Simulation summary

formula; space group; case; theory; remark; result
Ag5 Au2 In2 Pd1; Pm; -; PBEsol; -; "average bond length from Ag to its 12 closest atoms 2.918 Å; average bond length from Pd to its 12 closest atoms 2.893 Å"
H4 Ti1 Zr1; C2/m; neutral point defect C_{i}, relative to the pure elements, supercell of 24 atoms; WC; doubtful: it includes the strain energy of another functional's geometry; formation energy 1.40 eV
Au2 Li1 Na1 O8 Sc4; P-1; -; PBE; -; "crystallographic density Dx 5.427 g/cm^3; mean nearest-neighbor separation 2.032 Å; lattice parameter a 6.403 Å; cell length b 6.487 Å; cell length c 6.494 Å; average bond length from Na to its 2 closest atoms 2.124 Å"
Al1 As2 Ga1; P3m1; point defect Mg_{Al} (site 2 of 2), 1-in-8 replacement; PBE; doubtful: it includes the strain energy of another functional's geometry; substitution energy 0.72 eV
In1 N3 Sc1 Y1(110); I4mm; film thickness 4.7 Å; r2SCAN; -; E_vac − E_VBM 3.63 eV
Si2CGe; P3m1; (11-20) surface, 6.9 Å film; LDA; -; CBM depth below vacuum 4.38 eV
strontium hydride chloride (SrHCl); P4/nmm; -; PBE; -; largest normal-mode wavenumber at the simulation cell's Brillouin-zone center 938.8 1/cm
In5P4Sb; R3m; -; PBEsol; -; mean atomic volume 27.1 A^3/atom
lead sulfide (PbS); -; (110) thin film, ≈8 Å thick, Pb → Sn substitution at the outermost Pb sites; rev-vdW-DF2; -; computed smallest valence-to-conduction band gap at the same k-point 1.273 eV
C4 Nb3 Zr1; R-3m; -; revTPSS; -; electronic DOS in a window of about ±0.4 eV centered on the Fermi energy 0.329 states/eV per atom
tellurium (Te); Pm-3m; neutral point defect O_{i}, supercell of 32 atoms; PBE; -; electronic DOS in a window of about ±0.4 eV centered on the Fermi energy 0.590 states/eV per atom
C1 N1 Ta1 Ti1; R3m; neutral point defect N_{C}, supercell of 28 atoms; PBEsol; -; electronic DOS in a window of about ±0.4 eV centered on the Fermi energy 0.341 states/eV per atom